Simulation summary

[DFT-PBEsol] sodium silicide (NaSi) (C2/c) (remark: doubtful): average electron effective mass = 0.33 m0
[DFT-PBEsol] Hf₂GeSiO₈ (Cmm2): average electron effective mass = 0.61 m0
[DFT-r2SCAN] strontium calcium zirconium oxide (SrCaZr₂O₆) (Cmmm): average electron effective mass = 0.55 m0
[rev-vdW-DF2] ordered W₀.₅Mo₀.₅O₃ (Pm), under biaxial strain of +3.6% in the (001) plane, other dimensions fixed (remark: doubtful): average electron effective mass = 1.25 m0
[DFT-PBE] ordered Mg₀.₇₅Cd₀.₂₅O (Pm3̄m), (111) biaxial strain, ε = -1.5%: average electron effective mass = 0.26 m0
[DFT-PBEsol] Al2PAs (R3m): average electron effective mass = 0.32 m0
[PBE+D3(BJ)] Al₂ZnSiO₆ (P3̄m1), under 4.5 GPa pressure: average electron effective mass = 0.43 m0
[DFT-PBE] zirconium tin oxide (ZrSn₃O₈) (P2), cell parameters taken from Sn₃GeO₈: average electron effective mass = 0.31 m0
[DFT-PBE] Al₂Ga₂P₃As (Cm), uniaxial strain ∥ [001]: +0.5%: average electron effective mass = 0.14 m0
[DFT-r2SCAN] Al2O3 (Pna21): average electron effective mass = 0.39 m0
[DFT (LDA)] YScTa2O8 (P2): average electron effective mass = 2.54 m0
[DFT-r2SCAN] Cu4In3AlO8 (P2/m): average electron effective mass = 0.51 m0
[optB86b-vdW] cadmium zinc chloride (Cd₂ZnCl₆) (C2/m), (010) biaxial strain, ε = +1.6%: average electron effective mass = 0.38 m0
[DFT-PBEsol] rhombohedral CuScO₂, under +2.25% shear between [112̄0] and [11̄00] (remark: doubtful): average electron effective mass = 0.65 m0
[PBE+D3] Ca₄SbB₃O₁₀ (Cm): average electron effective mass = 0.88 m0
[DFT-r2SCAN] Zn₃PbSe₂Te₂ (Pm): average electron effective mass = 0.30 m0
[DFT-r2SCAN] Y₃Sc₂B₃N₈ (Pm): average electron effective mass = 0.42 m0
[LDA+U] cesium lithium molybdenum selenide (CsLiMoSe₄) (F4̄3m): average electron effective mass = 3.54 m0
[DFT (LDA)] titanium orthosilicate (TiSiO₄) (Cmmm), (010) biaxial strain, ε = +1%: average electron effective mass = 0.77 m0
[DFT-PBEsol] In2AlN3 (Immm), on the lattice of Sc2AlN3 (remark: doubtful): average electron effective mass = 0.30 m0
[optB88-vdW] sodium copper chloride (Na₂CuCl₃) (P3̄m1): average electron effective mass = 0.37 m0
[DFT (LDA)] orthorhombic MgGeN2 (Pna21): average electron effective mass = 0.26 m0
[DFT-PBEsol] SnSiGe₂O₈ (Imm2): average electron effective mass = 0.25 m0
[GLLB-SC] MgZn3O4 (Cc): average electron effective mass = 0.30 m0